Task: estimate the PBEsol+D3(BJ) result for an ultrathin sheet of GeS (+1% biaxial strain in its plane) (remark: doubtful: it relaxed to a cell whose proportions differ from the given one's by over 8%).
Answer: strain energy per atom 1.954 meV/atom and avg. in-plane σ2D (tension > 0) 0.855 N/m

Task: estimate the PET-OMat-S+D3(BJ) (machine-learned potential) result for InAl2N3 [Cm] (+0.8% biaxial strain in the (100) plane).
Answer: strain energy per atom 1.544 meV/atom and ⟨σ∥⟩ (tension positive) 2.513 GPa

Q: What does SevenNet-0 (machine-learned potential) give for Ge11C [Cm, no. 8]?
A: The ΔEf is 0.19 eV per atom.

Task: estimate the PET-OMat-S (machine-learned potential) result for RbAu4Cd6 [P-6m2, no. 187].
Answer: wavenumber of the lowest-lying optical phonon at the Brillouin zone centre (negative if imaginary) 33.35 cm^-1